First-principles data

With PET-OMat-S (machine-learned potential), we obtain for monoclinic InAl3As3P [Pm] a G_VRH of 36.89 GPa, an E_Hill of 93.05 GPa, an excess enthalpy over a mechanical mixture of Pmm2 InAl3As4 and Pmm2 InAl3P4 of 3.368 meV per atom, a Poisson's ratio from the Hill-averaged bulk and shear moduli of 0.261, a H_V (empirical estimate) of 5.570 GPa and a polycrystalline longitudinal sound velocity of 5.422 km s⁻¹.
Calculations on BeCd3Se4 [P-43m] with DFT (PBEsol) yield a G_VRH of 20.39 GPa, an E_Hill of 54.75 GPa, a C11 of 74.82 GPa, a C12 of 49.42 GPa, a C44 of 28.01 GPa and a Poisson's ratio from the Hill-averaged bulk and shear moduli of 0.342.